Simulation summary

Formula & Case & Theory & Remark & 0 K thermochemical threshold energy [eV] \\
\hline
gas-phase dissociative electron attachment e⁻ + TaF4(NHtBu) → TaF3(NHtBu)⁻ + F & - & B2GP-PLYP-D3(BJ)//ωB97X-D3(BJ) & not checked against measurements & 4.85 \\
the gas-phase dissociative electron attachment e⁻ + InF → In⁻ + F & - & r2SCAN-D4//ωB97X-D3(BJ) & not checked against measurements; an atom's spin-orbit lowering may be too small & 4.94 \\
gas-phase ion-pair formation e⁻ + SiH2Me2 → SiH2Me⁺ + CH3⁻ + e⁻ & - & ωB97M-V//ωB97X-D3(BJ) & not checked against measurements & 11.05 \\
the gas-phase dissociative electron attachment e⁻ + Cu(OH)(Me-amd) → Cu(OH)⁻ + Me-amd & Me-amd: N,N'-dimethylacetamidinato & r2SCAN-D4//ωB97X-D3(BJ) & not checked against measurements & 1.79 \\
gas-phase reaction e + SiFCl$_3$ → SiCl$_3$ + F⁺ + 2e & - & r2SCAN-D4//ωB97X-D3(BJ) & not checked against measurements & 23.95 \\
gas-phase dissociative ionization e⁻ + MoCpH(CO)3 → MoCp(CO)3⁺ + H + 2 e⁻ & - & r2SCAN-D4//ωB97X-D3(BJ) & not checked against measurements & 10.25 \\
the gas-phase dissociative ionization e⁻ + BCl3(AsH3) → BCl3 + AsH3⁺ + 2 e⁻ & - & ωB97M-V//ωB97X-D3(BJ) & not checked against measurements & 9.63 \\
dissociative electron ionisation of an isolated CuCl(C$_2$H$_4$) molecule into CuCl⁺, neutral C$_2$H$_4$ and 2 outgoing electrons & - & CCSD(T)//ωB97X-D3(BJ) & not checked against measurements & 11.94 \\
gas-phase dissociative ionization e⁻ + InMe2(NH2) → InMe(NH2) + CH3⁺ + 2 e⁻ & - & CCSD(T)//ωB97X-D3(BJ) & not checked against measurements & 12.55 \\
gas-phase dissociative ionization e⁻ + PhPO3H2 → C6H6O2P⁺ (SMILES O=[P](O)c1ccccc1) + OH + 2 e⁻ & parent molecule: phenylphosphonic acid & B2GP-PLYP-D3(BJ)//ωB97X-D3(BJ) & not checked against measurements & 11.84 \\
gas-phase negative ion formation via e⁻ + H$_3$PO$_3$ → PO(OH)$_2$ + H⁻ & parent molecule: phosphonic acid & B2GP-PLYP-D3(BJ)//ωB97X-D3(BJ) & not checked against measurements & 3.35 \\
gas-phase dissociative ionization e⁻ + WEtCl5 → WCl5 + C2H5⁺ + 2 e⁻ & - & PBE0-D3(BJ)//ωB97X-D3(BJ) & not checked against measurements & 9.07 \\